Calculated properties

crystal & symmetry & functional & remark & total-energy difference E − E_R3m [meV atom⁻¹] \\
\hline
ordered Cd0.5Zn0.5Te & P3m1, no. 156 & HSE06 & doubtful: it includes the strain energy of another functional's geometry & 4.10 \\